DFT results

| Compound | System | Theory | Remark | Quadrupole interaction constant C_Q of the ⁷¹Ga nucleus [MHz] | η$_Q$ |
|---|---|---|---|---|---|
| InGaZnO$_4$ with an amorphous structure | Ga atom (with a share of the trapped electrons; neighbours O at 1.87, 1.92 and 1.96 Å; nearest metal Zn at 2.35 Å; 2.56 Å from the defect) at interstitial H (charge -1; as a hydroxyl; nearest metals Zn at 2.3 Å, Zn at 2.5 Å, Ga at 2.6 Å, Zn at 2.6 Å and Ga at 2.7 Å) | DFT-r2SCAN | such values missed their lab check; a learned potential made the glass; metals trap two of the electrons, and in HSE06 such forms are almost never as stable as charge +1 | -21.8 | 0.47 |